With r2SCAN+rVV10, we obtain for amorphous C65Si25N10 at 3.019 g/cm³ (remark: a learned potential made the glass) a modulus of elasticity of 343 GPa, an average coordination number Z of 3.59, an average bond length of 1.681 Å, a ΔE_form of 0.288 eV per atom and a pressure (−Tr(σ)/3) of 8.2 GPa.
Calculations on a-As0.45Te0.55 with r2SCAN+rVV10 (remark: a learned potential made the glass) yield a mass density (ρ) of 5.372 g cm⁻³, a modulus of elasticity of 19.3 GPa, an average coordination number Z of 2.50, an average bond length of 2.643 Å and a ΔE_form of 0.118 eV per atom.
With a learned potential, we obtain for a-Ge0.07As0.19Sb0.07Se0.67 a mass density (ρ) of 4.357 g cm⁻³, a number density of atoms of 32.49 atoms/nm³ and a MCN of 2.435.
Calculations on a-Sb0.33Te0.29S0.38 with r2SCAN+rVV10 (remark: a learned potential made the glass) yield a mass density (ρ) of 4.876 g cm⁻³, a modulus of elasticity of 21.7 GPa, an average bond length of 2.643 Å and a ΔE_form of -0.109 eV per atom.
Calculations on a-Si0.115As0.24Se0.368S0.277 with a learned potential yield a mass density (ρ) of 3.270 g cm⁻³, a number density of atoms of 33.30 atoms/nm³ and a MCN of 2.474.
Calculations on a-HfAlOxNy (Hf:Al = 70:30, O:N = 50:50) with r2SCAN with HSE06's shift (remark: a learned potential made the glass) yield a calculated Tauc gap energy ET of 3.43 eV and a n(633 nm) of 2.333.
Calculations on a-Ti0.8Bi0.2O1.9 with r2SCAN with HSE06's shift (remark: a learned potential made the glass) yield a calculated Tauc gap energy ET of 3.77 eV and a n(633 nm) of 2.448.
With r2SCAN with HSE06's shift, we obtain for a-As0.2Sb0.08Te0.42Se0.3 (remark: a learned potential made the glass) a n(1550 nm) of 4.222.